Computed values

Crystal & Space group & Case & Functional & Ionization potential [eV] \\
\hline
strontium zinc oxide (100) surface & Pna2$_1$ & 9.4 Å thick film & HISS & 5.0 \\